{"formula": "LaHICl", "sg": "P63mc", "xc": "r2SCAN+rVV10", "energy of formation [eV per atom]": -1.84}
{"formula": "Ba3SrTe2O9", "sg": "No. 164", "xc": "DFT-r2SCAN", "states at the Fermi level [per eV per atom]": 0.010}
{"formula": "La2TiGe6", "sg": "No. 225", "xc": "DFT-r2SCAN", "remark": "metallic, and in good metals electrons carry most of the heat", "bulk over shear modulus": 2.38, "longitudinal sound speed [km/s]": 4.49, "transverse sound speed [km/s]": 2.33, "mean sound speed [km/s]": 2.61, "Debye temperature [K]": 282, "minimum lattice thermal conductivity [W/(m K)]": 0.67}
{"formula": "Y4CuS2", "sg": "Cmcm", "xc": "DFT-r2SCAN", "interband ε2 (0.5 eV)": 44, "interband ε2 (0.75 eV)": 30, "interband ε2 (1 eV)": 27, "interband ε2 (1.25 eV)": 21, "interband ε2 (1.5 eV)": 15, "interband ε2 (2 eV)": 7.8}
{"formula": "CaInBi2", "sg": "P4/mmm", "xc": "r2SCAN+rVV10", "volume [Å³ per atom]": 29.9}
{"formula": "RhPd2Bi4", "sg": "No. 12", "xc": "DFT-r2SCAN", "absorption of a small sphere in water (400 to 700 nm) [μm²/μm³]": 16, "absorption of a small sphere in water (700 to 1350 nm) [μm²/μm³]": 3.6}
{"formula": "CrHfVO6", "sg": "No. 102", "xc": "r2SCAN+U", "gap slope with pressure [meV/GPa]": -15.9, "calculated gap slope with log volume [eV]": 3.52, "calculated least direct gap slope with log volume [eV]": 3.19, "log moment slope with log volume": 0.18, "hydrostatic bulk modulus [GPa]": 221}
{"formula": "Sc2Mg2Pd3", "sg": "No. 166", "xc": "DFT-r2SCAN", "interband ε2 (3 eV)": 7.7, "interband ε2 (5 eV)": 9.1}
{"formula": "spinel MgCo2O4", "xc": "GW (G₀W₀@r2SCAN)", "calculated band gap [eV]": 2.67}
{"formula": "GaSb2O6", "sg": "No. 136", "xc": "DFT-r2SCAN", "mean interband ε2 from 800 to 2500 nm": 1.0}
{"formula": "Ag3SbSe2S2", "sg": "No. 5", "xc": "r2SCAN+rVV10 shifted to the HSE06 gap", "calculated onset above band gap [eV]": 0.04, "onset of direct absorption at 10 per μm [eV]": 1.81, "direct absorption at 589 nm [per μm]": 23, "efficiency of an ideal solar cell 0.5 μm thick by direct absorption [%]": 30.6}
{"formula": "Y6PtZn5", "sg": "No. 65", "xc": "DFT-r2SCAN", "states at Fermi level with spin-orbit coupling [per eV per atom]": 0.68, "cohesive energy with spin-orbit coupling [eV/atom]": 3.63}
{"formula": "Cu2Te2Se5", "sg": "C2/m", "xc": "r2SCAN+rVV10", "field gradient Vzz (Cu) [×10²¹ V/m²]": 2.85, "field gradient's asymmetry (Cu)": 0.08, "quadrupole coupling size (Cu) [MHz]": 15.2, "highest NQR line (Cu) [MHz]": 7.58, "field gradient Vzz (Te) [×10²¹ V/m²]": -18.6, "field gradient's asymmetry (Te)": 0.38}
{"formula": "PrNdO2Cl2", "sg": "No. 99", "xc": "DFT-r2SCAN", "volume [Å³ per atom]": 18.9}
{"formula": "La2AgGa", "sg": "No. 123", "xc": "DFT-r2SCAN", "nearest neighbours (La–Ag) [Å]": 3.29, "nearest neighbours (La–Ga) [Å]": 3.29}
{"formula": "Fr2AgF4", "sg": "No. 64", "xc": "DFT-r2SCAN", "site moments (Ag) [μB]": 0.56}